DFT results

| Formula | Space group | Case | Functional | Remark | Result |
|---|---|---|---|---|---|
| rhombohedral In6GaN6Sb | No. 160 | - | r2SCAN-L | - | density of states N(E) averaged over approximately E_F ± 0.4 eV 0.126 states/eV per atom |
| MoZr5N5 | C2/m | - | MS-B86bl | - | density of states N(E) averaged over approximately E_F ± 0.4 eV 0.492 states/eV per atom |
| Zr6CN4O | C2 | +3% biaxial strain in the (001) plane, other dimensions held | HSE06 | - | density of states N(E) averaged over approximately E_F ± 0.4 eV 0.244 states/eV per atom; total energy per atom referenced to zero strain 37.32 meV per atom; avg. in-plane stress (+ = tension) 15.42 GPa |
| trigonal Hf2Sn3Te10 | No. 164 | +1% (0001) biaxial strain | HSE06+D3(BJ) | - | density of states N(E) averaged over approximately E_F ± 0.4 eV 0.197 states/eV per atom |
| tetragonal MnRh2Cd4 | No. 123 | fixed MnRh2Ga4 cell | optB88-vdW | - | density of states N(E) averaged over approximately E_F ± 0.4 eV 0.534 states/eV per atom; maximum local spin moment 3.181 μ_B |
| Ca2FeRu3Si2P2 | Cm | - | r2SCAN | - | density of states N(E) averaged over approximately E_F ± 0.4 eV 0.485 states/eV per atom; ΔE vs. C2 order -2.137 meV per atom |
| Ru2Co3Si10 | R-3m | at 10 GPa | r2SCAN | - | density of states N(E) averaged over approximately E_F ± 0.4 eV 0.304 states/eV per atom |
| trigonal Pt5SSe4Te5 | No. 156 | -0.5% (0001) biaxial strain | HSE06+D3(BJ) | - | density of states N(E) averaged over approximately E_F ± 0.4 eV 0.307 states/eV per atom |
| V11Co | Immm | - | WC | doubtful: the average over energy may be far from the value at the Fermi level itself, and can even change the other way | density of states N(E) averaged over approximately E_F ± 0.4 eV 1.298 states/eV per atom |
| hexagonal Hf4AlC3 | No. 194 | - | LDA (VWN) | - | density of states N(E) averaged over approximately E_F ± 0.4 eV 0.232 states/eV per atom |
| monoclinic La6As2SbBi3 | No. 12 | ε_biax = +2% in the (010) plane, all other strains zero | PBEsol | - | density of states N(E) averaged over approximately E_F ± 0.4 eV 0.240 states/eV per atom; total energy per atom referenced to zero strain 10.51 meV per atom; avg. in-plane stress (+ = tension) 2.508 GPa |
| tetragonal CoNi12Au3 | No. 123 | fixed CoNi12Cu3 cell | HSE06 | doubtful: the cell isn't fully relaxed | density of states N(E) averaged over approximately E_F ± 0.4 eV 0.365 states/eV per atom; near-E_F spin polarization -46.51 %; maximum local spin moment 2.234 μ_B |
| MoPt3Te8 | C2/m | - | rev-vdW-DF2 | doubtful: the average over energy may be far from the value at the Fermi level itself, and can even change the other way | density of states N(E) averaged over approximately E_F ± 0.4 eV 0.509 states/eV per atom |
| tetragonal Rh2ZnPdBi8 | No. 139 | - | LDA | - | density of states N(E) averaged over approximately E_F ± 0.4 eV 0.366 states/eV per atom |
| tetragonal LiMgPdSn | No. 93 | - | r2SCAN | - | density of states N(E) averaged over approximately E_F ± 0.4 eV 0.272 states/eV per atom; ΔE vs. F-43m order 76.93 meV per atom |
| triclinic Fe3Co6Ni2Pd4 | No. 1 | - | HSEsol | doubtful: the cells may be in different spin or electronic states, so their differences needn't come from the stated change | density of states N(E) averaged over approximately E_F ± 0.4 eV 0.315 states/eV per atom; near-E_F spin polarization -32.54 % |
| monoclinic Ca2CoNi3 | No. 12 | - | PBEsol | - | density of states N(E) averaged over approximately E_F ± 0.4 eV 1.047 states/eV per atom; VRH shear modulus G 48.72 GPa; isotropic Young's modulus in the Voigt–Reuss–Hill (VRH) scheme 125.9 GPa; highest phonon frequency at q = 0 for the cell used in the calculation 265.5 cm^-1; maximum local spin moment 0.956 μ_B; Hill-averaged Poisson ratio 0.292 |
| cubic Sn4GaS8 | No. 216 | - | r2SCAN | - | density of states N(E) averaged over approximately E_F ± 0.4 eV 0.467 states/eV per atom; VRH shear modulus G 14.09 GPa; isotropic Young's modulus in the Voigt–Reuss–Hill (VRH) scheme 38.51 GPa; elastic modulus C11 60.36 GPa; elastic modulus C12 41.89 GPa; elastic modulus C44 18.70 GPa |
| Ni4S | P-421c | - | PBEsol | - | density of states N(E) averaged over approximately E_F ± 0.4 eV 1.003 states/eV per atom; VRH shear modulus G 71.97 GPa; isotropic Young's modulus in the Voigt–Reuss–Hill (VRH) scheme 193.5 GPa; elastic modulus C11 306.6 GPa; elastic modulus C12 148.1 GPa; elastic modulus C13 164.0 GPa |
| orthorhombic Ti6TaAl5 | No. 65 | - | HSE06 | - | density of states N(E) averaged over approximately E_F ± 0.4 eV 0.521 states/eV per atom |
| tetragonal IrRhZnAl | No. 131 | - | PBEsol | doubtful | density of states N(E) averaged over approximately E_F ± 0.4 eV 0.341 states/eV per atom |
| YMn3Al9 | C2/m | - | r2SCAN | - | density of states N(E) averaged over approximately E_F ± 0.4 eV 0.500 states/eV per atom |
| LaNiNb2O7Cl | P4/mmm | - | MS-PBEl | doubtful: the run may have ended in a false, metastable or unconverged electronic or spin state | density of states N(E) averaged over approximately E_F ± 0.4 eV 0.183 states/eV per atom; maximum local spin moment 0.000 μ_B |
| monoclinic MgGeAl2In2Se8 | No. 8 | - | r2SCAN | - | density of states N(E) averaged over approximately E_F ± 0.4 eV 0.095 states/eV per atom |
| rhombohedral Zr3VSe8 | No. 166 | - | LDA | - | density of states N(E) averaged over approximately E_F ± 0.4 eV 0.421 states/eV per atom; near-E_F spin polarization 57.02 %; maximum local spin moment 1.124 μ_B |
| tetragonal LuScNb2Si2 | No. 99 | - | r2SCAN+SOC | - | density of states N(E) averaged over approximately E_F ± 0.4 eV 0.724 states/eV per atom |
| trigonal TiW3Si2C6 | No. 156 | - | HSE06 | doubtful: the average over energy may be far from the value at the Fermi level itself, and can even change the other way | density of states N(E) averaged over approximately E_F ± 0.4 eV 0.288 states/eV per atom |
| trigonal Pb4Hg2S5Se | No. 156 | fixed Cd4Hg2S5Se cell | r2SCAN | - | density of states N(E) averaged over approximately E_F ± 0.4 eV 0.152 states/eV per atom |
| tetragonal In2AlSe4 | No. 112 | - | MS-PBEl | - | density of states N(E) averaged over approximately E_F ± 0.4 eV 0.342 states/eV per atom; ΔE vs. I-42m order 39.55 meV per atom |
| rhombohedral ScNb3Co8 | No. 160 | - | r2SCAN | doubtful: a missing or small moment may come from starting with too little spin, or none | density of states N(E) averaged over approximately E_F ± 0.4 eV 1.311 states/eV per atom |
| trigonal PdNi6Cu3Sn2 | No. 164 | - | r2SCAN | - | density of states N(E) averaged over approximately E_F ± 0.4 eV 0.689 states/eV per atom |
| orthorhombic Ag3Au5Al6 | No. 38 | - | MVS | - | density of states N(E) averaged over approximately E_F ± 0.4 eV 0.202 states/eV per atom |